We ran HSE on Ni8Cd (#139) and found that its magnetization M is 0.64 μ_B/atom.
We ran GGA-PBEsol on Ag2Al2SeS3 (#12) and found that its electron effective mass is 0.49 m0.
We ran DFT-LDA on Li3PSe4 (#31) and found that its calculated band-gap energy is 1.77 eV.
When MnZn6Ga6 (C2/m) is calculated with r²SCAN, the volume per atom is 15.8 Å³ per atom.
We ran r²SCAN on CrIr7 (#225) (remark: doubtful) and found that its minimum optical phonon frequency ω_min at the Γ point (imaginary modes negative) is 103.0 cm-1.
When Au9Li (Pmmm) is calculated with optPBE-vdW, the E_form is -0.12 eV per atom.
We ran r²SCAN+rVV10 on PbMoSe3Te (#6) and found that its density is 7.046 g/cm³, its ⟨dNN⟩ is 2.612 Å, its cell parameter a is 6.546 Å, its b-axis lattice constant is 3.602 Å, its length of lattice vector c is 7.160 Å and its lattice parameter β (conventional cell) is 111.2 °.
We ran DD-RSH-CAM on K2Na2PoTe (#129) and found that its calculated lowest direct band-gap energy E_dir is 2.729 eV.
When In2AlP3 (#8) is calculated with HSE06@PBE, the calculated lowest direct band-gap energy E_dir is 2.178 eV.
When C18H12F4 (#2) is calculated with r²SCAN+D3(BJ) (remark: doubtful), the hole effective mass (harmonic mean over directions) is 0.583 m0.
When Co2Pt2Ni3 (#160) is calculated with EAM (force field), the shear modulus (VRH average) is 59.23 GPa, the E_VRH is 160.7 GPa, the second-order elastic constant C11 is 280.4 GPa, the second-order elastic constant C12 is 148.6 GPa, the second-order elastic constant C13 is 129.7 GPa and the second-order elastic constant C33 is 298.0 GPa.
We ran SCAN on HgPb2SnS4 (Cmmm) and found that its calculated band-gap energy is 0.00 eV.
When Ga2TeSe2 (#1) is calculated with GGA-PBEsol, the hole effective mass (harmonic mean over directions) is 0.265 m0.
We ran HSE on Sr6AlGaO2 (P4/mmm) (P4/mmm order with 67% unlike pairs) and found that its D(E) averaged from about 0.4 eV below to about 0.4 eV above EF is 0.592 states/eV per atom.
When K2NaFeBr6 (#225) is calculated with r²SCAN (remark: not the ground state; doubtful), the electron effective mass is 2.76 m0.
We ran GGA-PBEsol on K2BiRuO6 (#225) (on the lattice of K2NbRuO6) and found that its bulk elastic modulus is 202 GPa.
We ran r²SCAN on Co4NiAg3 (R-3m) and found that its magnetization M is 0.97 μ_B/atom.
We ran DFT-LDA on LuCuNiGe2 (#119) and found that its calculated band-gap energy is 0.00 eV.
When MgBe3S3Se (Pmm2) is calculated with GGA-PBEsol, the volume per atom is 16.7 Å³ per atom.
We ran r²SCAN on IrYF6 (R-3) (remark: doubtful: it relaxed to a cell whose proportions differ from the given one's by over 8%) and found that its hole effective mass (harmonic mean over directions) is 4.274 m0, its shear modulus (VRH average) is 15.89 GPa, its E_VRH is 38.09 GPa, its second-order elastic constant C11 is 33.10 GPa and its second-order elastic constant C12 is 3.04 GPa.
We ran HSE06+D3(BJ) on AsS (#36) (at 4.5 GPa) (remark: doubtful: it includes the strain energy of another functional's geometry) and found that its enthalpy difference with respect to the C2/c structure is 202.6 meV/atom.
We ran r²SCAN on Zr2Ni2Cu (C2/c) and found that its avg. NN distance at the Ni site (10 neighbors) is 2.642 Å.
When In6AlSb7 (#160) (+1.5% uniaxial strain along [1-100], other dimensions held) is calculated with GGA-PBEsol, the energy relative to the unstrained structure is 1.782 meV/atom and the uniaxial stress σ (positive in tension) is 1.122 GPa.
We ran GGA-PBEsol on Mo5Co (#65) and found that its density is 10.19 g/cm³, its ⟨dNN⟩ is 2.637 Å, its cell parameter a is 3.133 Å, its b-axis lattice constant is 12.96 Å, its length of lattice vector c is 4.323 Å and its average distance from the Mo site to the atoms in its nearest-neighbour shell is 2.769 Å.